Simulation summary

Within r²SCAN, YNi2Au3 (Imm2) is found to have a V/N of 16.5 Å^3/atom.

Within rev-vdW-DF2, Zr2NI2 (P-3m1) is found to have a V/N of 22.3 Å^3/atom.